Computed values

HSE06 on r²SCAN geometries gives an O atom (bonded to 2 In and 1 Ga; 2.73 Å from the defect) at an O vacancy holding two H (charge 0; as two H on metals; the missing O was bonded to 1 In, 1 Ga and 1 Zn; nearest metals Ga at 1.7 Å, Zn at 1.8 Å, In at 2.7 Å, Zn at 2.8 Å and In at 3.5 Å) in low-density amorphous InGaZnO4 (5.24 g/cm³) (remark: such values missed their lab check; a learned potential made the glass) a ¹⁷O quadrupolar coupling constant C_Q of 4.71 MHz.
LAK on r²SCAN geometries gives an O atom (of a hydroxyl; neighbours In at 2.22 Å (which has 5 O), In at 2.28 Å (6 O), In at 2.42 Å (5 O); H at 0.973 Å; 0.97 Å from the defect) at interstitial H (charge +1; as a hydroxyl; nearest metals In at 2.6 Å, In at 2.8 Å, In at 2.9 Å, In at 3.0 Å and Ga at 3.1 Å) in amorphous multicomponent oxide with In, Ga and Zn cations in a mole ratio of 2:2:1 (remark: such values missed their lab check; a learned potential made the glass) a ¹⁷O quadrupolar coupling constant C_Q of -5.95 MHz and a η_Q of 0.46.
HSE06 on r²SCAN geometries gives an O atom (bonded to 1 In, 1 Ga and 2 Zn at 1.87 to 2.25 Å) in amorphous multicomponent oxide with In, Ga and Zn cations in a mole ratio of 1:1:2 (pristine, quenched model 6) (remark: such values missed their lab check; a learned potential made the glass) a ¹⁷O quadrupolar coupling constant C_Q of -2.94 MHz.
LAK on r²SCAN geometries predicts that an O atom (bonded to 3 Ga at 1.87 to 1.90 Å) in amorphous multicomponent oxide with In, Ga and Zn cations in a mole ratio of 1:3:2 (pristine, quenched model 7) (remark: such values missed their lab check; a learned potential made the glass) has a ¹⁷O quadrupolar coupling constant C_Q of 5.80 MHz.
HSE06 on r²SCAN geometries predicts that an O atom (bonded to 1 Ga and 2 Zn; 3.79 Å from the defect) at interstitial H (charge -1; as a hydroxyl; nearest metals In at 2.3 Å, In at 2.5 Å, Zn at 2.5 Å, In at 2.6 Å and In at 2.8 Å) in amorphous multicomponent oxide with In, Ga and Zn cations in a mole ratio of 4:2:3 (remark: such values missed their lab check; a learned potential made the glass; metals trap two of the electrons, and in HSE06 such forms are almost never as stable as charge +1) has a ¹⁷O quadrupolar coupling constant C_Q of 5.35 MHz.
r2SCAN meta-GGA gives an O atom (bonded to 2 In and 1 Ga; 2.96 Å from the defect) at an O vacancy holding one H (charge +1; as H on metal; the missing O was bonded to 3 In and 1 Ga; nearest metals In at 2.0 Å, Ga at 2.0 Å, In at 2.7 Å, In at 3.3 Å and Ga at 3.6 Å) in amorphous In-Ga-Zn oxide (In:Ga:Zn = 2:1:1) (remark: such values missed their lab check; a learned potential made the glass) a ¹⁷O quadrupolar coupling constant C_Q of 4.44 MHz and a η_Q of 0.34.
HSE06 on r²SCAN geometries predicts that an O atom (bonded to 2 In and 2 Zn; 3.17 Å from the defect) at an O vacancy (charge 0; the missing O was bonded to 1 In, 1 Ga and 1 Zn; nearest metals Ga at 1.5 Å, Zn at 1.6 Å, In at 2.2 Å, Zn at 3.3 Å and Zn at 3.4 Å) in amorphous In-Ga-Zn oxide (In:Ga:Zn = 2:1:2) (remark: such values missed their lab check; a learned potential made the glass) has a ¹⁷O quadrupolar coupling constant C_Q of 1.83 MHz.
HSE06 on r²SCAN geometries gives an O atom (bonded to 4 In; 2.97 Å from the defect) at interstitial H (charge -1; as H on metal; nearest metals In at 1.8 Å, In at 2.1 Å, Zn at 2.6 Å, Ga at 3.1 Å and In at 3.2 Å) in amorphous multicomponent oxide with In, Ga and Zn cations in a mole ratio of 3:1:2 (remark: such values missed their lab check; a learned potential made the glass; usually not the lowest form at this charge) a ¹⁷O quadrupolar coupling constant C_Q of -2.55 MHz.
HSE06 on r²SCAN geometries predicts that an O atom (bonded to 3 In and 1 Zn; 2.44 Å from the defect) at interstitial H (charge -1; as a hydroxyl; nearest metals In at 2.3 Å, Zn at 2.4 Å, In at 2.5 Å, Zn at 2.5 Å and In at 2.7 Å) in amorphous In-Ga-Zn oxide (In:Ga:Zn = 4:1:1) (remark: such values missed their lab check; a learned potential made the glass; it may ionize in a larger cell; metals trap two of the electrons, and in HSE06 such forms are almost never as stable as charge +1) has a ¹⁷O quadrupolar coupling constant C_Q of 1.85 MHz.
LAK on r²SCAN geometries gives an O atom (bonded to 3 In and 1 Ga at 1.89 to 2.45 Å) in amorphous In-Ga oxide (In:Ga = 3:1) (defect-free, quenched sample 4) (remark: such values missed their lab check; a learned potential made the glass) a ¹⁷O quadrupolar coupling constant C_Q of 3.53 MHz.
HSE06 on r²SCAN geometries predicts that an O atom (bonded to 2 In and 2 Zn; 3.05 Å from the defect) at an O vacancy holding two H (charge +2; as one H on metal and a hydroxyl; the missing O was bonded to 1 In and 3 Zn; nearest metals Zn at 2.0 Å, Zn at 2.3 Å, Zn at 2.4 Å, In at 2.4 Å and Zn at 3.2 Å) in a-InZnO (In:Zn = 1:3) (remark: such values missed their lab check; a learned potential made the glass) has a ¹⁷O quadrupolar coupling constant C_Q of 1.55 MHz.
HSE06 on r²SCAN geometries gives an O atom (bonded to 4 In at 2.18 to 2.33 Å) (the lower in coupling of 2 such) in amorphous In2O3 (defect-free, quenched sample 1) (remark: such values missed their lab check; a learned potential made the glass; the sign means little, as η is near 1) a ¹⁷O quadrupolar coupling constant C_Q of -2.88 MHz.
LAK on r²SCAN geometries predicts that an O atom (bonded to 2 In, 1 Ga and 1 Zn; 2.43 Å from the defect) at interstitial H (charge -1; as H on metal; nearest metals In at 1.9 Å, In at 1.9 Å, In at 2.4 Å, Zn at 2.7 Å and In at 3.0 Å) in amorphous multicomponent oxide with In, Ga and Zn cations in a mole ratio of 10:1:1 (remark: such values missed their lab check; a learned potential made the glass; usually not the lowest form at this charge) has a ¹⁷O quadrupolar coupling constant C_Q of 2.13 MHz.
LAK on r²SCAN geometries predicts that an O atom (bonded to 1 In and 2 Ga; to 1 In and 3 Ga without the defect; 2.64 Å from the defect) at an O vacancy holding two H (charge +2; as one H on metal and a hydroxyl; the missing O was bonded to 3 Ga; nearest metals Ga at 1.8 Å, Ga at 2.4 Å, Ga at 2.8 Å, Ga at 2.9 Å and Ga at 3.1 Å) in amorphous In-Ga-Zn oxide (In:Ga:Zn = 1:4:1) (remark: such values missed their lab check; a learned potential made the glass) has a ¹⁷O quadrupolar coupling constant C_Q of 3.29 MHz.